Computed values

At the r²SCAN+rVV10//rev-vdW-DF2 level, the reaction HI* → H* + I* on Mo(110) precovered with 2.3 (Cp) per nm² (1.75 nm² cell) (remark: the same calculation in rev-vdW-DF2 missed its lab check on clean surfaces' barriers; any barrier to entering the layer is left out; the saddle is mainly another motion than the bond's breaking) shows an Ea,app (from the gas-phase reactant) of -0.93 eV.
According to rev-vdW-DF2, the elementary step RhCl(CO)2* → RhCl(CO)* + CO* on Rh(211) at an Cl precoverage of 5.6 nm⁻² (1.07 nm² cell) (remark: this method missed its lab check on clean surfaces' barriers; the layer rearranges into a higher form than its reference, and a lower one may exist; any barrier to entering the layer is left out) has an Ea,app (from the gas-phase reactant) of -2.76 eV.
At the r²SCAN+rVV10//rev-vdW-DF2 level, the reaction Ir(cod)(Cp)* → Ir(cod)* + (Cp)* on Ir(211) precovered with 5.5 H per nm² (1.82 nm² cell, cod: 1,5-cyclooctadiene) (remark: the same calculation in rev-vdW-DF2 missed its lab check on clean surfaces' barriers; a lower path may have been missed) shows an Ea,app (from the gas-phase reactant) of -3.39 eV.
At the RPBE//rev-vdW-DF2 level, HCHO* → HCO* + H* on Ru(0001) already carrying 9.8 × 10¹⁴ CO/cm² (1.02 nm² cell) (remark: any barrier to entering the layer is left out) shows an Ea,app (from the gas-phase reactant) of 0.47 eV.
According to r²SCAN+rVV10//rev-vdW-DF2, the reaction Ru(acac)3* → Ru(CH3C(O)CC(CH3)O)(acac)2* + H* on Al-terminated RuAl(100) precovered with 2.5 CH3 per nm² (1.61 nm² cell, acac: acetylacetonate) (remark: the same calculation in rev-vdW-DF2 missed its lab check on clean surfaces' barriers; any barrier to entering the layer is left out) has an Ea,app (from the gas-phase reactant) of -1.41 eV.